Calculated properties

compound, system, theory, remark, cross section at the 1st of 3 maxima in the O K-edge NEXAFS spectrum [Mb], O K-edge XAS peak cross-section (peak 2 of 3) [Mb], O K-edge absorption cross section at the 3rd of 3 peaks [Mb]
low-density a-InGaZnO4 (ρ = 5.53 g/cm³), "O atom (neighbours Ga at 1.82 Å (which has 4 O), Zn at 1.95 Å (4 O), Ga at 1.96 Å (3 O); 3.04 Å from the defect) at an O vacancy (charge 0; the missing O was bonded to 1 In and 2 Ga; nearest metals Ga at 1.5 Å, In at 1.7 Å, Ga at 2.5 Å, Zn at 3.3 Å and In at 3.4 Å), broadened by 1 eV, energy scale aligned to the experimental peak of ZnO", r2SCAN with half a core hole, not checked against measurements; a learned potential made the glass, 1.21, 0.66, 0.59